Computed values

- MgY2Zn [P4/mmm]: HSE06 wavenumber of the lowest-lying optical phonon at the Brillouin zone centre (negative if imaginary) 107.5 cm⁻¹
- Sc2GaN3 [I4/mmm], under biaxial strain of -1% in the (001) plane: PBEsol wavenumber of the lowest-lying optical phonon at the Brillouin zone centre (negative if imaginary) 102.7 cm⁻¹
- La2ZrTaGe2 [Immm], lattice parameters set to La2HfZrGe2 values: PBEsol wavenumber of the lowest-lying optical phonon at the Brillouin zone centre (negative if imaginary) 66.25 cm⁻¹
- TiTaW2Si2 [Fmm2]: MACE-MPA-0 (machine-learned potential) wavenumber of the lowest-lying optical phonon at the Brillouin zone centre (negative if imaginary) 99.29 cm⁻¹
- brownmillerite-type Sr2In2O5, -0.8% strain applied along the [100] axis: r²SCAN wavenumber of the lowest-lying optical phonon at the Brillouin zone centre (negative if imaginary) 82.14 cm⁻¹, average ε_∞ 3.859, directionally averaged long-wavelength refractive index 1.964
- LuTl2InCl6 [R3], lattice parameters set to ScTl2InCl6 values: PBEsol wavenumber of the lowest-lying optical phonon at the Brillouin zone centre (negative if imaginary) 31.56 cm⁻¹, average ε_∞ 3.915, directionally averaged long-wavelength refractive index 1.979, linear birefringence (e-ray index minus o-ray index) -0.054
- NaZr2BiTe2 [R-3m]: PBEsol wavenumber of the lowest-lying optical phonon at the Brillouin zone centre (negative if imaginary) 72.34 cm⁻¹
- Sr6AuN [C2/m]: PET-MAD-S 1.6 (machine-learned potential) wavenumber of the lowest-lying optical phonon at the Brillouin zone centre (negative if imaginary) 48.49 cm⁻¹
- Ru2NiAl3 [P-3m1], +4.5% biaxial strain in the (0001) plane: LDA wavenumber of the lowest-lying optical phonon at the Brillouin zone centre (negative if imaginary) 154.5 cm⁻¹
- RhAlF6 [R-3]: r²SCAN wavenumber of the lowest-lying optical phonon at the Brillouin zone centre (negative if imaginary) 170.8 cm⁻¹
- LiCd2GaS4 [I-42m], under biaxial strain of +1.5% in the (001) plane: r²SCAN wavenumber of the lowest-lying optical phonon at the Brillouin zone centre (negative if imaginary) 67.06 cm⁻¹
- In3Al2P2As3 [R3m]: SevenNet-l3i5 (machine-learned potential) wavenumber of the lowest-lying optical phonon at the Brillouin zone centre (negative if imaginary) 37.47 cm⁻¹
- Hf2Al [I4/mmm]: PBEsol wavenumber of the lowest-lying optical phonon at the Brillouin zone centre (negative if imaginary) 127.8 cm⁻¹
- SrO4Br2 [Ccce], lattice parameters set to SrO4Cl2 values: rVV10 wavenumber of the lowest-lying optical phonon at the Brillouin zone centre (negative if imaginary) 64.56 cm⁻¹
- MgCuAl [Imma]: HSE06 wavenumber of the lowest-lying optical phonon at the Brillouin zone centre (negative if imaginary) 103.1 cm⁻¹
- rhombohedral potassium metaniobate [R3m], under biaxial strain of +0.5% in the (10-10) plane: PBEsol wavenumber of the lowest-lying optical phonon at the Brillouin zone centre (negative if imaginary) 151.8 cm⁻¹, directionally averaged lattice thermal conductivity κ_L at room temperature 8.028 W/mK, phonon thermal conductivity κ_ph in the plane normal to c at room temperature 8.196 W/mK, lattice thermal conductivity κ_L along c at room temperature 7.692 W/mK, average lattice thermal conductivity of the isotopically pure crystal at room temperature 8.069 W/mK [observed: unstrained KNbO3 (orthorhombic, Amm2): thermal conductivity = 4 W/(m K)]